{"compound": "ScIn3AlN5", "space_group": "Imm2", "method": "LDA", "calculated band gap [eV]": 0.57}
{"compound": "Mn3CuSn2S8", "space_group": "R3m", "method": "PBEsol+DMFT", "largest lasting moment of a d shell in the paramagnet [μB]": 1.932, "largest instantaneous moment of a d shell [μB]": 2.576}
{"compound": "IrNi", "space_group": "R-3m, no. 166", "system": "(10-10) surface, d_slab = 3.8 Å", "method": "HSE06", "density of states within about 0.2 eV of the Fermi level [states/eV per atom]": 0.479, "spin polarisation near the Fermi level [%]": -14.30, "largest spin moment on one atom [μB]": 1.256}
{"compound": "BeNaP", "space_group": "P-6m2, no. 187", "method": "PBEsol", "bulk modulus [GPa]": 53}